Calculated properties

Mg3Rh3Ga2B (space group P-62m) by r2SCAN -> mean Bader charge (Mg) 1.61 e, mean Bader charge (Rh) -1.04 e, mean Bader charge (Ga) -0.74 e, mean Bader charge (B) -0.25 e
MgAg₃Zn (space group C2/c) by r2SCAN -> mean Bader charge (Mg) 1.58 e, mean Bader charge (Ag) -0.54 e, mean Bader charge (Zn) 0.04 e
Ti4Mo2Si5 (space group Ibam) by r2SCAN -> mean Bader charge (Ti) 1.22 e, mean Bader charge (Mo) 0.03 e, mean Bader charge (Si) -0.99 e
C₄H₆S₄ (space group P2₁/c) by r2SCAN+rVV10 -> mean Bader charge (C) -0.36 e, mean Bader charge (H) 0.08 e, mean Bader charge (S) 0.24 e
CsLiCd2Cl6 (space group C2/c) by r2SCAN+rVV10 -> mean Bader charge (Cs) 0.88 e, mean Bader charge (Li) 0.90 e, mean Bader charge (Cd) 1.21 e, mean Bader charge (Cl) -0.70 e
Na₃Ti₂O₂(PO₄)₂F (space group Fmm2) by r2SCAN -> mean Bader charge (Na) 0.90 e, mean Bader charge (Ti) 2.35 e, mean Bader charge (P) 3.89 e, mean Bader charge (O) -1.44 e, mean Bader charge (F) -0.81 e
NiIr2Se5 (space group Cmcm) by r2SCAN+rVV10 -> mean Bader charge (Ni) 0.46 e, mean Bader charge (Ir) 0.22 e, mean Bader charge (Se) -0.18 e
Ba₂SrSn₂Sb₄ (space group C2/m) by r2SCAN+rVV10 -> mean Bader charge (Ba) 1.31 e, mean Bader charge (Sr) 1.39 e, mean Bader charge (Sn) 0.10 e, mean Bader charge (Sb) -1.05 e
La6Cu2Zn (space group Immm) by r2SCAN -> mean Bader charge (La) 0.73 e, mean Bader charge (Cu) -1.40 e, mean Bader charge (Zn) -1.59 e
Pu₂ICl₃ (space group C2/m) by r2SCAN+U -> mean Bader charge (Pu) 1.54 e, mean Bader charge (I) -0.73 e, mean Bader charge (Cl) -0.78 e
Cu₂AuInS₄ (space group I4̄2m) by r2SCAN -> mean Bader charge (Cu) 0.63 e, mean Bader charge (Au) 0.25 e, mean Bader charge (In) 1.30 e, mean Bader charge (S) -0.70 e
C₁₅H₁₅NO₃ (space group P2₁) by r2SCAN+rVV10 -> mean Bader charge (C) 0.26 e, mean Bader charge (H) 0.06 e, mean Bader charge (O) -1.21 e, mean Bader charge (N) -1.28 e
Cs₂S₃ (space group Cmc2₁) by r2SCAN+rVV10 -> mean Bader charge (Cs) 0.80 e, mean Bader charge (S) -0.53 e
ZrAsP (space group Pnma) by r2SCAN -> mean Bader charge (Zr) 1.77 e, mean Bader charge (As) -0.54 e, mean Bader charge (P) -1.23 e
LiNb₁₃O₃₃ (space group C2/m) by r2SCAN -> mean Bader charge (Li) 0.95 e, mean Bader charge (Nb) 2.88 e, mean Bader charge (O) -1.17 e
CsSbTe₂ (space group P2₁/c) by r2SCAN+rVV10 -> mean Bader charge (Cs) 0.78 e, mean Bader charge (Sb) 0.51 e, mean Bader charge (Te) -0.65 e
ZrHg₃ (space group Pm3̄m) by r2SCAN -> mean Bader charge (Zr) 1.55 e, mean Bader charge (Hg) -0.52 e
HfTiO4 (space group P21212) by r2SCAN -> mean Bader charge (Hf) 2.73 e, mean Bader charge (Ti) 2.38 e, mean Bader charge (O) -1.28 e
PdAuAl4 (space group P4/mmm) by r2SCAN -> mean Bader charge (Pd) -3.55 e, mean Bader charge (Au) -3.48 e, mean Bader charge (Al) 1.76 e
BaAu2In2 (space group C2/m) by r2SCAN -> mean Bader charge (Ba) 1.34 e, mean Bader charge (Au) -0.92 e, mean Bader charge (In) 0.25 e
K₂ZnSiTe₄ (space group I4̄2m) by r2SCAN+rVV10 -> mean Bader charge (K) 0.79 e, mean Bader charge (Zn) 0.61 e, mean Bader charge (Si) 0.86 e, mean Bader charge (Te) -0.76 e
Ca₅Rh₂Ag (space group I4/mcm) by r2SCAN -> mean Bader charge (Ca) 1.23 e, mean Bader charge (Rh) -2.13 e, mean Bader charge (Ag) -1.88 e
GdAuPb (space group F4̄3m) by r2SCAN -> mean Bader charge (Gd) 1.64 e, mean Bader charge (Au) -1.34 e, mean Bader charge (Pb) -0.30 e
Co₂Pd₃ (space group R3̄m) by r2SCAN -> mean Bader charge (Co) 0.19 e, mean Bader charge (Pd) -0.13 e